Simulation summary

Within HSE, the (100) surface plane of tetragonal Ti3CN2 (space group #129) (4.5 Å film) is found to have a DOS near EF (about ±0.2 eV) of 0.287 states/eV per atom. orthorhombic Pb4Si4Ge3C5 (space group #44) was studied in WC, where its DOS near EF (about ±0.4 eV) equals 0.232 states/eV per atom. Within r²SCAN, Pb at the Ga position (Pb_{Ga}) (6-fold site) in monoclinic Ga9Cu2Y3 (space group #12) (1 in 18) is found to have a DOS near EF (about ±0.4 eV) of 0.288 states/eV per atom. Sb at the Bi position (Sb_{Bi}) (site 2 of 2) in rhombohedral Bi2FeMgO6 (space group #146) (1 in 8) was studied in HSE (remark: doubtful: the run may have ended in a false, metastable or unconverged electronic or spin state), where its substitutional energy equals -3.46 eV.